Simulation summary

formula	symmetry	case	theory	remark	result
Cd3ZnSe4	Pm	at 2 GPa	CHGNet 0.3.0 (machine-learned potential)	-	lowest optical phonon at the zone centre (negative if imaginary) 10.47 cm⁻¹
alpha-MgCl2	R-3m	+3% biaxial strain in the (0001) plane, other dimensions held	PBE+D3(BJ)	-	lowest optical phonon at the zone centre (negative if imaginary) 150.3 cm⁻¹; mean electronic relative permittivity 2.788
Hf2ZrCN2	C2	+2.4% biaxial strain in the (001) plane	GGA-PBE	-	volume 13 Å³ per atom
NaBiHf2O6	R3	on the lattice of NaBiTi2O6	GGA-PBEsol	-	hole mass (harmonic mean over directions) 1.965 m_e
In4SeS3	Pm	-	GGA-PBEsol	-	bulk modulus 33 GPa
Ag3IBr2	P-3m1	-	r²SCAN	-	bulk modulus 43 GPa
CuIn	P-3m1	-	TPSS	doubtful	mean Fermi velocity 9.638 10⁵ m/s
TaNb2C3	P-3m1	-	GGA-PBE	-	volume 11 Å³ per atom